Bi1 K1 S1 Se1 (R3m), neutral selenium-site vacancy, 28-atom supercell, referenced to the pure elements by BLYP (remark: doubtful: it includes the strain energy of another functional's geometry) => formation energy 2.20 eV
Al1 Au3 Ga2, (001) thin film, ~10 Å slab cut parallel to {001} of the tetragonal parent structure, with Ag occupying the outermost Au sites by HSE06 => density of states within about 0.2 eV of the Fermi level 0.168 states/eV per atom
Ca1 Cu1 Mg1 (P31m), neutral copper-site vacancy (next to 6 Ca and 3 Mg), 27-atom supercell, referenced to the pure elements by HSE06 (remark: doubtful: it includes the strain energy of another functional's geometry) => formation energy 0.41 eV
Rh2CoSe6, (100) film, about 9 Å thick (on the ordered crystal's own axes) by HSEsol+SOC => calculated band gap 0.00 eV
BeLa3AlS7 (P63), Sn substituting for Al, 1 in 4 by HSE06 => lattice constant a 10.17 Å, lattice constant c 6.077 Å, mean distance from the doped site to its 6 nearest neighbours 2.628 Å, change in volume per atom 1.466 %
C1 Si5 (Cm), antimony-for-silicon substitution (site 5 of 10), 10% Sb-doped by GFN1-xTB (tight binding) => density of states within about 0.4 eV of the Fermi level 0.266 states/eV per atom
As3 Ga7 P3 Sb1 (R3m), aluminum-for-gallium substitution (site 5 of 7), 1/21 substitution by LDA => calculated gap between filled and empty levels 0.000 eV
Al3 La2 Pd4 Si1 (P$\bar{4}$m2), neutral aluminum on the lanthanum site, simulation box of 30 atoms by r2SCAN+SOC => density of states within about 0.4 eV of the Fermi level 0.539 states/eV per atom